The (001) surface of TaRhSi [Pnma] (10.9 Å film) was studied in HSE06 hybrid DFT (remark: doubtful: it includes the strain energy of another functional's geometry), where its surface energy per unit area equals 3.21 J m⁻².

the monoclinic Cd3ZnS3Te(010) surface [Cm, No. 8] (slab thickness = 10.3 Å) was studied in HISS, where its CBM depth below vacuum equals 3.66 eV.

Within r2SCAN meta-GGA, hexagonal Hf4CuGaC2 [P-6m2, No. 187] is found to have a unit-cell parameter a of 3.267 Å and a lattice parameter c of 13.64 Å.

The (110) surface of W2Rh3Zn [P4/mmm] (5.9 Å film) was studied in HSEsol, where its work function Φ equals 4.76 eV.